[r²SCAN+rVV10] rhombohedral lithium bismuth oxide (LiBiO3) [No. 148]: electron effective mass = 0.38 m₀
[PW91] InScO3 [C2/m]: electron effective mass = 0.41 m₀
[PBE+D3(BJ)] monoclinic ordered GaSe0.25S0.75 [No. 8], sheet, N = 3 layers: electron effective mass = 0.19 m₀
[rev-vdW-DF2] ZrNCl [R-3m]: electron effective mass = 0.86 m₀
[DFT (r2SCAN)] trigonal indium aluminum gallium nitride (In3AlGa2N6) [No. 157]: electron effective mass = 0.12 m₀
[DFT (LDA)] monoclinic cadmium gallium aluminum telluride (CdGaAlTe4) [No. 5] (remark: doubtful): electron effective mass = 0.48 m₀
[DFT (PBE)] Si4C2SnGe [Pm] (remark: doubtful: the gap is so narrow that the bands may be inverted): electron effective mass = 0.32 m₀
[RPBE] monoclinic ordered Sn0.25Ge0.25Si0.5O2 [No. 5]: electron effective mass = 0.66 m₀
[DFT (PBEsol)] K4ZnCd3O6 [P1]: electron effective mass = 0.20 m₀
[DFT (PBEsol)] triclinic Na2CuAgCo4O8 [No. 2] (remark: doubtful: it relaxed to a cell whose proportions differ from the given one's by over 8%): electron effective mass = 0.84 m₀
[r²SCAN+D3(BJ)] In6Al4As8SbP [P1]: electron effective mass = 0.07 m₀
[PBE+D3(BJ)] monoclinic GaAlInP2As [No. 8]: electron effective mass = 0.10 m₀
[DFT (LDA)] GaSe [C2/m], sheet, 3 layers: electron effective mass = 0.36 m₀
[rev-vdW-DF2] monoclinic zirconium tin sulfide (ZrSn2S6) [No. 12]: electron effective mass = 0.73 m₀
[DFT (PBEsol)] MgCdZn4O6 [R3]: electron effective mass = 0.16 m₀
[DFT (PBE)] cubic ordered Li2Se0.75S0.25 [No. 221]: electron effective mass = 0.38 m₀
[DFT (PBE)] Sr2HfTiO6 [I4/m] (remark: doubtful): electron effective mass = 0.84 m₀
[DFT (r2SCAN)] hexagonal Mg4AsBr5 [No. 189]: electron effective mass = 0.27 m₀
[TPSS] orthorhombic magnesium cadmium beryllium sulfide (Mg3Cd2Be3S8) [No. 35]: electron effective mass = 0.26 m₀
[DFT (LDA)] monoclinic CdSnIBr3 [No. 8]: electron effective mass = 0.54 m₀
[DFT (PBE)] monoclinic ScInAl2Zn2O8 [No. 6]: electron effective mass = 0.31 m₀
[vdW-DF-cx] orthorhombic ordered HfSn0.5Si0.5O4 [No. 25]: electron effective mass = 1.09 m₀
[DFT (PBEsol)] monoclinic ordered Cs0.75Rb0.25O [No. 5]: electron effective mass = 0.57 m₀
[DFT (r2SCAN)] triclinic ordered Sn3Mg0.5Zn0.5O4 [No. 1]: electron effective mass = 0.51 m₀